At the r2SCAN, for the best-conducting or the mean polarisation level, BiTi2NCl2 [#10] shows a lowest plasmon energy for the most conductive or the average polarisation of 3.79 eV.

At the r2SCAN, for the best-conducting or the mean polarisation level, Nb2Sb3S4F [#187] shows a lowest plasmon energy for the most conductive or the average polarisation of 4.23 eV.

At the r2SCAN, for the best-conducting or the mean polarisation level, Li5PtBi2 [#115] (wavelength: 633, thickness: 10) (remark: above a zero of ε1 at 1.47 eV that is too damped to count) shows a lowest plasmon energy for the most conductive or the average polarisation of 12.60 eV.

According to r2SCAN+rVV10, for the best-conducting or the mean polarisation, Ti5MoAu2 [P-4m2] has a lowest plasmon energy for the most conductive or the average polarisation of 13.87 eV.

At the PBEsol, for the best-conducting or the mean polarisation level, Zr2Pd [#140] (wavelength: 633, thickness: 10) shows a lowest plasmon energy for the most conductive or the average polarisation of 14.88 eV.

At the r2SCAN, for the best-conducting or the mean polarisation level, ZrGeSb [P4/nmm] shows a lowest plasmon energy for the most conductive or the average polarisation of 17.44 eV.

At the PBEsol, for the best-conducting or the mean polarisation level, PtGaSi [#216] (wavelength: 633, thickness: 10) shows a lowest plasmon energy for the most conductive or the average polarisation of 17.80 eV.

According to r2SCAN, for the best-conducting or the mean polarisation, LaOs2Si2 [#139] (wavelength: 633, thickness: 10) has a lowest plasmon energy for the most conductive or the average polarisation of 16.52 eV.

According to r2SCAN, for the best-conducting or the mean polarisation, Li3Sn [R-3m] (remark: above a zero of ε1 at 1.33 eV that is too damped to count) has a lowest plasmon energy for the most conductive or the average polarisation of 12.11 eV.

According to PBEsol, for the best-conducting or the mean polarisation, BaMg3Te [#187] (wavelength: 532, thickness: 10) has a lowest plasmon energy for the most conductive or the average polarisation of 10.19 eV.

At the r2SCAN, for the best-conducting or the mean polarisation level, Y2PdIn [#225] shows a lowest plasmon energy for the most conductive or the average polarisation of 11.91 eV.

According to PBE, for the best-conducting or the mean polarisation, KZnAl3Ge [Cmcm] (wavelength: 633, thickness: 10) has a lowest plasmon energy for the most conductive or the average polarisation of 11.65 eV.

At the r2SCAN, for the best-conducting or the mean polarisation level, Mg2Pd4GeSi [#123] shows a lowest plasmon energy for the most conductive or the average polarisation of 17.11 eV.

According to r2SCAN, for the best-conducting or the mean polarisation, BaPtP [P213] (remark: above a zero of ε1 at 0.24 eV that is too damped to count) has a lowest plasmon energy for the most conductive or the average polarisation of 12.40 eV.

At the PBE, for the best-conducting or the mean polarisation level, MgAuAl [#62] (wavelength: 300, thickness: 10) shows a lowest plasmon energy for the most conductive or the average polarisation of 14.65 eV.

According to r2SCAN, for the best-conducting or the mean polarisation, CaLuC4 [#12] has a lowest plasmon energy for the most conductive or the average polarisation of 2.53 eV.

According to r2SCAN, for the best-conducting or the mean polarisation, ZrMoSb [#139] has a lowest plasmon energy for the most conductive or the average polarisation of 18.88 eV.

According to PBE, for the best-conducting or the mean polarisation, ScZnGe [Pnma] (wavelength: 633, thickness: 10) has a lowest plasmon energy for the most conductive or the average polarisation of 14.80 eV.

At the r2SCAN+rVV10, for the best-conducting or the mean polarisation level, Ca2Ag [Pnma] shows a lowest plasmon energy for the most conductive or the average polarisation of 4.10 eV.

According to r2SCAN+rVV10, for the best-conducting or the mean polarisation, Rb2TlPo6 [#71] has a lowest plasmon energy for the most conductive or the average polarisation of 4.77 eV.

At the PBEsol, for the best-conducting or the mean polarisation level, Sr4NiPt [#166] (wavelength: 633, thickness: 10) shows a lowest plasmon energy for the most conductive or the average polarisation of 6.91 eV.

At the r2SCAN+rVV10, for the best-conducting or the mean polarisation level, CsPdH4 [#63] (wavelength: 633, thickness: 10) shows a lowest plasmon energy for the most conductive or the average polarisation of 2.25 eV and a threshold energy for interband transitions to give ε″ = 1 (most conductive or averaged polarisation) of 3.87 eV.

At the r2SCAN+rVV10, for the best-conducting or the mean polarisation level, ScZnGa [#186] shows a lowest plasmon energy for the most conductive or the average polarisation of 14.30 eV.

At the r2SCAN, for the best-conducting or the mean polarisation level, CsKAu [#62] shows a lowest plasmon energy for the most conductive or the average polarisation of 2.29 eV.